DFT-r2SCAN predicts that BaSrZr2O6 (space group Imm2) has a mean electron effective mass of 0.66 m_e. DFT-PBEsol gives AlGa4NP4 (space group P1) (-2.4% biaxial strain in the (001) plane) a mean electron effective mass of 0.34 m_e. r2SCAN+D4 predicts that C6H8P2 (space group P21/c) has a mean electron effective mass of 0.50 m_e. r2SCAN+rVV10 gives BiGa2FeO6 (space group R3) (remark: not the ground state) a mean electron effective mass of 3.76 m_e. DFT-PBEsol gives KTlCdSiS4 (space group I222) (remark: doubtful) a mean electron effective mass of 0.70 m_e. DFT-PBEsol gives CuAlF4 (space group P-43m) (external pressure of 2 GPa) a mean electron effective mass of 0.52 m_e. TASK predicts that ordered Mg0.5Zn0.5S (space group Pmc21) ([010] axis strained uniaxially by -3.6%) has a mean electron effective mass of 0.30 m_e. HSE06+D3(BJ) predicts that ScHI2 (space group R3m) has a mean electron effective mass of 1.02 m_e. r2SCAN+D3(BJ) gives CO2 (space group R-3c) (at 1 GPa) a mean electron effective mass of 0.70 m_e. rVV10 gives C4H4N2O3 (space group P-1) (external pressure of 1.5 GPa) a mean electron effective mass of 2.10 m_e. r2SCAN+D3(BJ) gives C6H14N4O4Te2 (space group P-1) (remark: doubtful) a mean electron effective mass of 3.34 m_e. MS2 gives Sr2Y2O5 (space group P4/mmm) a mean electron effective mass of 0.39 m_e.